DFT results

Experiment gives LaVO3 (Pnma) an optical gap of 1.0 eV (perovskite, approximate value). r2SCAN gives LaVO3 in Pnma a computed band gap of 0.65 eV.
HSE06 gives Ni₂In₂O₇ in P1̄ a computed band gap of 1.24 eV.
HSEsol gives Sr₇HgSc₁₆Se₃₂ in P1 a computed band gap of 1.76 eV.
HSE06 gives InAlS2 in C2/c a computed band gap of 2.27 eV.
HSE06 gives La6WO12 in R-3 a computed band gap of 4.59 eV.
HSE06 gives Ca₃SnO in P6₃/mmc a computed band gap of 1.04 eV.
HSE06 predicts that W(N3)6 in P-3 has a computed band gap of 2.73 eV.
HSE06 gives CuMg5Sn11TaO30 in Cm a computed band gap of 0.53 eV.
HSE06 gives Na₂GeTeO₆ in R3 a computed band gap of 4.94 eV.
HSE06 gives Mg4InPTe4 in P21 a computed band gap of 2.59 eV.
HSE06 predicts that Ca₃MgSe₄ in Pm3̄m has a computed band gap of 2.04 eV.
HSE06 gives Be₄TiN₄ in C2/c a computed band gap of 2.24 eV.
DD-r2SCANH with spin-orbit coupling gives Sn4B2O11 in P2/c a computed band gap of 4.71 eV.
HSEsol gives wadeite-type potassium tetrasilicate a computed band gap of 6.63 eV.
HSE06 gives Si₁₄B₄C₁₇ in R3m a computed band gap of 2.09 eV.
HSE06 gives Na₃La(O₂)₃ in P2₁3 a computed band gap of 5.12 eV.